First-principles data

According to HSE, Te substituting for Cl in Cs2SnCl4Br2 [I4/mmm] (1 in 16) has a calculated largest eigenvalue gap in the neighborhood of the Fermi level of 1.475 eV, a calculated E_LUMO − E_HOMO of 1.475 eV, a net magnetic moment of the simulation cell (spin only) of 1 μB and a largest local magnetic moment (spin contribution) of 0.546 μB.
According to PBEsol0, Bi2Mg2NaRb [No. 99] has a calculated largest eigenvalue gap in the neighborhood of the Fermi level of 1.195 eV and a calculated E_LUMO − E_HOMO of 1.195 eV.
At the HSE level, a neutral Th vacancy in ThNa2As2 [No. 164] (45-atom supercell) shows a calculated largest eigenvalue gap in the neighborhood of the Fermi level of 1.095 eV, a calculated E_LUMO − E_HOMO of 0.000 eV, a net magnetic moment of the simulation cell (spin only) of 4 μB and a largest local magnetic moment (spin contribution) of 0.380 μB.
According to HSEsol, substitutional Ti on the Fe site in monoclinic FeAsO4 (1 of 8 replaced) (remark: not the ground state) has a calculated largest eigenvalue gap in the neighborhood of the Fermi level of 2.621 eV, a calculated E_LUMO − E_HOMO of 0.190 eV, a net magnetic moment of the simulation cell (spin only) of 34 μB and a largest local magnetic moment (spin contribution) of 4.084 μB.
At the HSEsol+SOC level, Ge2Si [No. 25] shows a calculated largest eigenvalue gap in the neighborhood of the Fermi level of 0.725 eV and a calculated E_LUMO − E_HOMO of 0.725 eV.
At the DFT-LDA level, substitutional C on the N site in Al2NP [No. 26] (1 of 16 replaced) shows a calculated largest eigenvalue gap in the neighborhood of the Fermi level of 0.431 eV and a calculated E_LUMO − E_HOMO of 0.000 eV.
At the r2SCAN+rVV10 level, SrPS3 [P21/c] shows a calculated largest eigenvalue gap in the neighborhood of the Fermi level of 3.577 eV and a calculated E_LUMO − E_HOMO of 3.577 eV.
At the r²SCAN level, the neutral S self-interstitial in Pt3Rb2S4 [No. 69] (36-atom supercell) shows a calculated largest eigenvalue gap in the neighborhood of the Fermi level of 1.506 eV and a calculated E_LUMO − E_HOMO of 1.506 eV.
At the r²SCAN level, In3Sc3Y2N8 [No. 115] shows a calculated largest eigenvalue gap in the neighborhood of the Fermi level of 0.681 eV and a calculated E_LUMO − E_HOMO of 0.681 eV.
At the r2SCAN50 level, substitutional Si on the Ga site (4-fold site) in VGa4O8 [No. 12] (1 of 8 replaced) (remark: doubtful) shows a calculated largest eigenvalue gap in the neighborhood of the Fermi level of 5.674 eV.
According to GW (G0W0@r2SCAN), a neutral O vacancy (next to 2 Ir and 4 Li) in IrLi3O4 [No. 2] (32-atom supercell) (remark: doubtful) has a calculated largest eigenvalue gap in the neighborhood of the Fermi level of 1.639 eV.
At the HISS level, neutral antisite Si on the Te sublattice in a sheet of YSiTe3 (40-atom supercell) shows a calculated largest eigenvalue gap in the neighborhood of the Fermi level of 1.710 eV, a calculated E_LUMO − E_HOMO of 1.710 eV, a net magnetic moment of the simulation cell (spin only) of 2 μB and a largest local magnetic moment (spin contribution) of 0.585 μB.